PET-OMAD-S+D3(BJ) (machine-learned potential) run on Hg2 S1 Te2 Zn1 (I-4m2) finished: bulk modulus = 54 GPa
DFT-r2SCAN run on Pb4CdTeS4 (Immm) (remark: doubtful: the cell and its end members may not have kept one structure) finished: E_mix (ref. Pb4CdTe5 and Pb4CdS5, both Immm) = 33.23 meV per atom
PBEsol+U run on As1 Cu1 F1 Pb1 (P4/nmm) finished: density of states within about 0.4 eV of the Fermi energy = 0.334 states/eV per atom
PET-OMat-S (machine-learned potential) run on Cs3RbGd4Se8 (R-3m) finished: bulk modulus = 33 GPa
DFT-PBEsol run on Au2 Cr1 Pd3 (P2/m) finished: density of states within about 0.4 eV of the Fermi energy = 0.899 states/eV per atom, maximum local spin moment = 3.192 Bohr magnetons
DFT (LDA) run on V2AlC (vanadium aluminum carbide) (R3m) finished: density of states within about 0.2 eV of the Fermi energy = 0.541 states/eV per atom, Fermi velocity averaged over the Fermi surface = 3.166 10⁵ m/s
r2SCAN+rVV10 run on Mo3Se3STe2 (Cm) finished: bulk modulus = 46 GPa
PET-OMat-S (machine-learned potential) run on Pd7SnP2 (Fmmm), (110) surface, 7.9 Å film finished: γ_surf = 1.0 J/m2
DFT-HSE06 run on Mo5 Ti2 V1 (I4/mmm), point defect Mo_V^{×}, 32-atom cell, from the pure elements (remark: doubtful: it includes the strain energy of another functional's geometry) finished: E_form = -0.3 eV
DFT-HSE06 run on O5 Sc2 V1 (I-4) finished: theoretical energy gap between occupied and unoccupied states = 0.484 eV, maximum local spin moment = 1.018 Bohr magnetons
HSE12 run on full-Heusler ScPd2Pb finished: density of states within about 0.4 eV of the Fermi energy = 0.336 states/eV per atom
DFT-PBEsol run on PtI3 (P321) finished: mean atomic volume = 33 Å^3/atom